First-principles data

When tetragonal ordered Mg0.5Zn0.5Ir2Ga (space group P4/mmm, #123) is calculated with r2SCAN meta-GGA, the shear modulus is 110 GPa, the Young's modulus is 284 GPa, the Poisson ratio is 0.29, the density is 15 g/cm³, the hydrostatic bulk modulus is 225 GPa and the universal anisotropy index is 0.06. When monoclinic C6H8AgBrN2 (space group P21/c, #14) is calculated with r²SCAN+rVV10 shifted to the HSE06 gap, the refractive index at long wavelengths is 1.81, the electronic permittivity is 3.27, the refractive index at 589 nm is 1.85, the birefringence at long wavelengths is 0.163, the birefringence at 589 nm is 0.182 and the Abbe number is 25.